AuCu3Ag2I8 (space group C2) was studied in SevenNet-l3i5 (machine-learned potential), where its G_H equals 4.39 GPa, its VRH Young's modulus equals 10.99 GPa, its highest zone-center phonon frequency of the computed cell equals 150.8 cm-1, its ΔH_mix relative to AgCu2I4 (I-4) and AgAu2I4 (I-4) equals -1.137 meV atom⁻¹, its VRH Poisson's ratio equals 0.251 and its longitudinal sound speed in the polycrystalline material equals 1.569 km/s.
Within MACE-MPA-0 (machine-learned potential), Al3RuNb2 (space group P63/mmc) is found to have a G_H of 70.77 GPa, a VRH Young's modulus of 182.1 GPa, a C11 of 229.0 GPa, a C12 of 88.73 GPa, a C13 of 102.2 GPa and a C33 of 238.9 GPa.
AsNF2 (space group Cmc21) was studied in r2SCAN+D3(BJ), where its G_H equals 5.84 GPa, its VRH Young's modulus equals 15.62 GPa and its VRH Poisson's ratio equals 0.337.
Within PET-OMAD-S (machine-learned potential), Pd3InSn2 (space group Cmcm) is found to have a G_H of 18.54 GPa, a VRH Young's modulus of 52.62 GPa, a VRH Poisson's ratio of 0.419, a longitudinal sound speed in the polycrystalline material of 3.770 km/s, a polycrystalline transverse sound velocity of 1.404 km/s and a θ_D from elastic constants of 175.5 K.